formula	symmetry	theory	result
SnMnI₄	C2/m, monoclinic	r²SCAN+U+rVV10	main component V_zz of the EFG tensor at Mn -0.66 ×10²¹ V/m²; Mn quadrupolar asymmetry parameter η_Q 0.73; Mn quadrupolar coupling constant C_Q (absolute value) 5.27 MHz; highest Mn NQR frequency 1.46 MHz; main component V_zz of the EFG tensor at Sn 1.40 ×10²¹ V/m²; Sn quadrupolar asymmetry parameter η_Q 0.58
Fe₈NbZr₃	R3m, rhombohedral	r2SCAN	4d orbital population per Zr atom (occupied states) 3.2; occupied Zr 4d band center relative to the Fermi level -2.43 eV; 4d orbital population per Nb atom (occupied states) 4.3; occupied Nb 4d band center relative to the Fermi level -2.49 eV; 3d orbital population per Fe atom (occupied states) 6.7; occupied Fe 3d band center relative to the Fermi level -2.63 eV
CrWF6	R-3	r²SCAN+U	Pugh ratio (K/G) 1.28; longitudinal speed of sound 3.44 km/s; shear-wave speed c_s 2.13 km/s; Debye sound velocity v_D 2.35 km/s; Debye temperature 298 K; amorphous limit of the lattice thermal conductivity 0.78 W/(m·K)
InRhTi	P4/mmm, tetragonal	r2SCAN	normalized volume derivative of the magnetic moment, (V/M)(dM/dV) 4.32; inverse volume compressibility 137 GPa
MoAlSr₄O₈	Cmmm, orthorhombic	HSE06	max. abs. magnetic moment per Mo atom (within atomic spheres) 0.50 Bohr magnetons
Mn₆Ta₅Ti	Cmmm, orthorhombic	r2SCAN	free-carrier plasma frequency 4.69 eV; Fermi velocity v_F (rms) 6.03 ×10⁵ m/s; ρ_0λ product 14.8 ×10⁻¹⁶ Ω m²; smallest principal plasma frequency 4.45 eV; maximum Drude plasma frequency 4.85 eV; resistivity × MFP along the best axis 14.2 ×10⁻¹⁶ Ω m²
GaAuV₂	P4/mmm, tetragonal	r2SCAN	calculated energy gap 0.00 eV
SrLaI4	C2/c	r²SCAN+rVV10	imaginary part of the dielectric constant due to interband transitions at 0.5 eV 0.65; imaginary part of the dielectric constant due to interband transitions at 0.75 eV 0.65; imaginary part of the dielectric constant due to interband transitions at 1 eV 0.60; imaginary part of the dielectric constant due to interband transitions at 1.25 eV 1.2; imaginary part of the dielectric constant due to interband transitions at 1.5 eV 2.6; imaginary part of the dielectric constant due to interband transitions at 2 eV 1.5
Pd₄Ni₃Ta₂	C2/m, monoclinic	r2SCAN	average Bader charge of Ta 1.48 e; average Bader charge of Ni -0.22 e; average Bader charge of Pd -0.57 e
Ba2Zn5Ga3	P-4m2	r2SCAN	CIELAB lightness 80; color coordinate a* 1; CIE b* 0.00; CIE 1976 a,b chroma 1
Co21Ge2B6	Fm-3m	r2SCAN	free-carrier plasma frequency 2.36 eV; Fermi velocity v_F (rms) 1.69 ×10⁵ m/s; ρ_0λ product 18.2 ×10⁻¹⁶ Ω m²; spin polarization of the current 47 %
C₂₂H₂₀CoN₆O₁₀	P1̄, triclinic	r²SCAN+rVV10 shifted to the HSE06 gap	refractive index at 589 nm in a direction 49° from the a axis 1.47; refractive index at 589 nm for light polarized at 42° to b 1.85; refractive index at 589 nm at 38° to the c axis 2.01